Computed values

| Crystal | Space group | Theory | Result |
|---|---|---|---|
| K2CaPbBr6 | P21/c | r2SCAN+rVV10 | occupied Br 4p band center relative to the valence band maximum -1.30 eV |
| CmHCl₂ | R3m | r2SCAN+rVV10 | occupied Cl 3p band center relative to the valence band maximum -2.67 eV |
| KTlGeSeS₂ | P1̄ | r2SCAN+rVV10 | occupied Ge 4s band center relative to the valence band maximum -9.79 eV; number of electrons in occupied 4p states per Ge atom 2.2; number of electrons in occupied 4p states per Se atom 4.7; occupied Se 4p band center relative to the valence band maximum -1.61 eV; number of electrons in occupied 3p states per S atom 4.6; occupied S 3p band center relative to the valence band maximum -2.29 eV |
| CsPb₂GaCl₈ | P1̄ | r2SCAN+rVV10 | occupied Ga 4s band center relative to the valence band maximum -7.39 eV; number of electrons in occupied 4p states per Ga atom 1.6; number of electrons in occupied 3p states per Cl atom 5.5; occupied Cl 3p band center relative to the valence band maximum -1.71 eV |
| CaPbHgCl6 | P-31c | r2SCAN+rVV10 | occupied Cl 3p band center relative to the valence band maximum -1.83 eV |
| AuTeCl₇ | P1̄ | r2SCAN+rVV10 | occupied Cl 3p band center relative to the valence band maximum -2.03 eV |
| Cs5PS4Cl2 | Amm2 | r2SCAN+rVV10 | occupied Cl 3p band center relative to the valence band maximum -2.26 eV |
| AgBiSeS | P6₃mc | r2SCAN+rVV10 | occupied Se 4p band center relative to the valence band maximum -2.40 eV; number of electrons in occupied 3p states per S atom 4.7; occupied S 3p band center relative to the valence band maximum -2.77 eV |
| Tl₂CdGeBr₆ | R3 | r2SCAN+rVV10 | occupied Ge 4s band center relative to the valence band maximum -6.20 eV; number of electrons in occupied 4p states per Ge atom 1.6; number of electrons in occupied 4p states per Br atom 5.4; occupied Br 4p band center relative to the valence band maximum -2.18 eV |
| Tl2PdCl4 | P4/mmm | r2SCAN+rVV10 | occupied Cl 3p band center relative to the valence band maximum -3.02 eV |
| BaPbI₄ | C2/m | r2SCAN+rVV10 | occupied I 5p band center relative to the valence band maximum -1.17 eV |
| Sn(SH)I | C2/m | r2SCAN+rVV10 | occupied S 3p band center relative to the valence band maximum -3.02 eV; number of electrons in occupied 5p states per I atom 5.3; occupied I 5p band center relative to the valence band maximum -1.76 eV |
| Rb₂Y₂TiSe₆ | C2/m | r2SCAN+rVV10 | occupied Se 4p band center relative to the valence band maximum -1.94 eV |
| AgBiSe₂ (silver bismuth selenide) | I4₁/amd | r2SCAN+rVV10 | occupied Se 4p band center relative to the valence band maximum -3.15 eV |
| RbTlCuCl₅ | C2/c | r2SCAN+U+rVV10 | occupied Cu 3d band center relative to the valence band maximum -1.16 eV; number of electrons in occupied 3p states per Cl atom 5.5; occupied Cl 3p band center relative to the valence band maximum -2.59 eV |
| LiCuPuSe₃ | Cmcm | r2SCAN | occupied Se 4p band center relative to the valence band maximum -2.55 eV |
| TlAgCo2Br6 | C2/c | r2SCAN+U+rVV10 | occupied Co 3d band center relative to the valence band maximum -3.93 eV; number of electrons in occupied 4p states per Br atom 5.5; occupied Br 4p band center relative to the valence band maximum -2.41 eV |
| Tl₂ZnI₄ | P2₁ | r2SCAN+rVV10 | occupied I 5p band center relative to the valence band maximum -1.44 eV |
| RbCaSbS4 | P21/m | r2SCAN+rVV10 | occupied S 3p band center relative to the valence band maximum -1.66 eV |
| Tl₃Bi₂SbTe₆ | C2/m | r2SCAN+rVV10 | occupied Te 5p band center relative to the valence band maximum -2.47 eV |
| RbCeTeSe | R3m | r2SCAN+rVV10 | occupied Te 5s band center relative to the valence band maximum -10.37 eV; number of electrons in occupied 5p states per Te atom 4.8; occupied Te 5p band center relative to the valence band maximum -1.99 eV; number of electrons in occupied 4p states per Se atom 4.8; occupied Se 4p band center relative to the valence band maximum -2.62 eV |
| Rb2LiUCl6 | Fm-3m | r2SCAN+U | occupied Cl 3p band center relative to the valence band maximum -4.27 eV |
| Fr₂AgAmBr₆ | Fm3̄m | r2SCAN+rVV10 | occupied Br 4p band center relative to the valence band maximum -2.35 eV |
| Ba2TaAs3 | Cmce | r2SCAN+rVV10 | occupied As 4p band center relative to the valence band maximum -2.01 eV |